{"compound": "rhombohedral lanthanum aluminum oxide", "system": "substitutional N on the O site, growth conditions most conducive to defect formation", "method": "r2SCAN with HSE06 band edges", "remark": "further charges may be stable", "energy of formation for net charge +2 with the electron chemical potential at the VBM [eV]": -0.30, "energy of formation for net charge +1 with the electron chemical potential at the VBM [eV]": 0.79}
{"compound": "monoclinic O₉V₂Zn₄", "space_group": "P2₁", "system": "substitutional Si on the vanadium site, Wyck. 2a, frac. coords. 0.36 0.19 0.52, most defect-favoring growth limit", "method": "r2SCAN with HSE06 band edges", "energy of formation for net charge 0 with the electron chemical potential at the VBM [eV]": 1.90, "energy of formation for net charge -1 with the electron chemical potential at the VBM [eV]": 2.81}
{"compound": "gallium(III) nitride", "system": "Ga self-interstitial, growth conditions most conducive to defect formation", "method": "r2SCAN with HSE06 band edges", "remark": "further charges may be stable", "energy of formation for net charge +3 with the electron chemical potential at the VBM [eV]": 1.11, "energy of formation for net charge 0 with the electron chemical potential at the VBM [eV]": 8.47}
{"compound": "orthorhombic Nb₂O₁₄S₃", "space_group": "Pna2₁", "system": "substitutional Ta on the Nb site, Wyck. 4a, frac. coords. 0.06 0.12 0, most defect-favoring growth limit", "method": "r2SCAN with HSE06 band edges", "energy of formation for net charge +1 with the electron chemical potential at the VBM [eV]": -1.47, "energy of formation for net charge 0 with the electron chemical potential at the VBM [eV]": -0.04}
{"compound": "monoclinic barium magnesium disilicate", "space_group": "C2/c", "system": "substitutional La on the Ba site, growth conditions most conducive to defect formation", "method": "r2SCAN with HSE06 band edges", "remark": "further charges may be stable", "energy of formation for net charge +1 with the electron chemical potential at the VBM [eV]": -3.69}
{"compound": "triclinic ordered SrZr₀.₇₅Ti₀.₂₅O₃", "space_group": "P-1", "system": "substitutional Nb on the Ti site, growth conditions most conducive to defect formation", "method": "r2SCAN with HSE06 band edges", "remark": "further charges may be stable", "energy of formation for net charge +1 with the electron chemical potential at the VBM [eV]": -3.87}
{"compound": "Hf7ZrO16", "space_group": "P-1", "system": "Zr on Hf's site, site 2i at 0.33 0.09 0.97, in the growth that favours it most", "method": "r2SCAN with HSE06 band edges", "energy of formation for net charge 0 with the electron chemical potential at the VBM [eV]": 0.01}
{"compound": "tetragonal ordered Mg₀.₂₅Cd₀.₇₅Te", "space_group": "I-42m", "system": "Cd self-interstitial, growth conditions most conducive to defect formation", "method": "r2SCAN+rVV10 with HSE06 band edges", "remark": "further charges may be stable", "energy of formation for net charge +2 with the electron chemical potential at the VBM [eV]": -1.01, "energy of formation for net charge +1 with the electron chemical potential at the VBM [eV]": 0.56, "energy of formation for net charge 0 with the electron chemical potential at the VBM [eV]": 2.02}